Calculations on BaPd2GeAs (space group I4/mmm) with PET-OMAD-S (machine-learned potential) (remark: without LO-TO splitting) yield a highest phonon wavenumber at q = 0 (without LO–TO splitting) of 209 cm-1.
With DFT-PBEsol, we obtain for neutral In<sub>Sb</sub> (site 1 of 2) in In<sub>4</sub>AsSb<sub>3</sub> (space group P-1, No. 2) (32 atoms per supercell, pure elements as reference) an energy of formation of 0.0 eV.
With DFT-HSE06, we obtain for Ni substituting for Au in CaLaAuZn (space group F-43m) (1 in 8) an energy of substitution of 1.6 eV.
Calculations on TaTiCo<sub>4</sub>Al<sub>10</sub> (space group C2/m, No. 12) with DFT (LDA) (remark: doubtful: it includes the strain energy of another functional's geometry) yield a formation energy of -0.2 eV per atom.
Calculations on an isolated sheet of SrBiSe<sub>2</sub>F with DFT (LDA) yield an ionization potential (IP) of 5.5 eV.
With PET-MAD-S 1.6 (machine-learned potential), we obtain for W<sub>Ta</sub> in TaFeRhZn (space group F-43m, No. 216) (1 in every 8 substituted) an energy of substitution of 1.2 eV.
Calculations on Cs<sub>4</sub>KH<sub>5</sub> (space group R-3m, No. 166) with DFT-PBEsol yield a directional harmonic mean hole mass ⟨1/m<sub>h</sub>*⟩⁻¹ of 0.647 m0, a Hill-averaged shear modulus G<sub>H</sub> of 7.73 GPa, a Young's modulus E in the Hill approximation of 18.73 GPa, a C<sub>11</sub> of 19.73 GPa and a C<sub>12</sub> of 5.63 GPa.
Calculations on neutral V<sub>Ir</sub> in Hf<sub>5</sub>IrGa<sub>2</sub> (space group Fmmm, No. 69) (32-site supercell) with MS-B86bl yield a D(E) averaged from about 0.4 eV below to about 0.4 eV above E<sub>F</sub> of 0.933 states/eV per atom.
With TM, we obtain for Sn substituting for Sb (site 2 of 2) in Ga2PSb (space group P3m1) (1 in 8) a calculated HOMO-LUMO gap of 0.000 eV.
Calculations on Bi<sub>Te</sub> in Ga<sub>2</sub>SeTe<sub>2</sub> (space group Cm, No. 8) (1 in every 14 substituted) with optB88-vdW (remark: doubtful: it includes the strain energy of another functional's geometry) yield an energy of substitution of 1.1 eV.
Experiment gives undoped ZnSiAs2 (chalcopyrite, I-42d) a band gap of 1.7 eV (300 K, direct). Calculations on Ni<sub>Zn</sub> in chalcopyrite zinc silicon arsenide (1 in every 8 substituted) with HLE16 yield a calculated largest energy gap near the Fermi level of 0.771 eV and a calculated HOMO-LUMO gap of 0.000 eV.
With DFT (LDA), we obtain for Re<sub>Ga</sub> in spinel zinc gallate (25% Re-doped) (remark: doubtful: the moment doesn't fit the electron count, so bands are partly filled on this k-mesh) a calculated largest energy gap near the Fermi level of 2.132 eV and a calculated HOMO-LUMO gap of 0.000 eV.
With r2SCAN+SOC, we obtain for neutral V<sub>Te</sub> in Y<sub>10</sub>In<sub>3</sub>Te<sub>3</sub> (space group P-62m, No. 189) (32-site supercell) a D(E) averaged from about 0.4 eV below to about 0.4 eV above E<sub>F</sub> of 0.781 states/eV per atom.
Calculations on the (1 0 0) surface of LaAuZn<sub>2</sub>In (space group I-4m2, No. 119) (4.4 Å thick film) with SevenNet-l3i5 (machine-learned potential) yield a specific surface energy of 0.6 J m-2.
With r2SCAN+SOC, we obtain for Pb<sub>In</sub> (5-fold site) in SrMgIn<sub>3</sub> (space group I-4m2, No. 119) (1 in every 15 substituted) a D(E) averaged from about 0.4 eV below to about 0.4 eV above E<sub>F</sub> of 0.276 states/eV per atom.
Calculations on neutral Ta<sub>Zr</sub> in a sheet of Zr<sub>2</sub>TaS<sub>6</sub> (27 atoms per supercell, pure elements as reference) with WC (remark: doubtful: it includes the strain energy of another functional's geometry) yield an energy of formation of 2.0 eV.